r²SCAN predicts that CaNi4GeP2 in P4/mmm has a Ni 3d orbital occupancy per atom of 8.9, a nickel 3d band centre (filled states only, Fermi level at zero) of -2.26 eV, a Ge 4s orbital occupancy per atom of 1.5, a germanium 4s band centre (filled states only, Fermi level at zero) of -9.82 eV, a Ge 4p orbital occupancy per atom of 3.2 and a germanium 4p band centre (filled states only, Fermi level at zero) of -4.23 eV.